crystal; symmetry; system; theory; result
BiAlBa2O6; R-3; on the lattice of Ba2ScBiO6; PBEsol; "average nearest-neighbor distance 2.210 angstrom; average Al-site bond length (6 nearest neighbors) 2.005 angstrom"
Pb8Si7C; R3m; on the lattice of Sn8Si7C; r2SCAN; "average nearest-neighbor distance 2.470 angstrom; average first-shell bond length around the Pb site 2.626 angstrom"